{"formula": "monoclinic ScZr5N6", "sg": "C2/m", "case": "(010) facet, 9.6 Å slab", "xc": "DFT-LDA", "E_vac − E_F [eV]": 3.06}
{"formula": "tetragonal CaLa4N4", "sg": "I4/m", "case": "(001) facet, 5.3 Å slab", "xc": "r2SCAN meta-GGA", "remark": "doubtful", "E_vac − E_F [eV]": 2.39}
{"formula": "orthorhombic Mg2Ir2Al", "sg": "Immm", "case": "(010) facet, 5.6 Å slab", "xc": "r2SCAN meta-GGA", "E_vac − E_F [eV]": 3.85}
{"formula": "orthorhombic VMo5", "sg": "Cmmm", "case": "(100) facet, 8.8 Å slab", "xc": "r2SCAN meta-GGA", "E_vac − E_F [eV]": 4.58}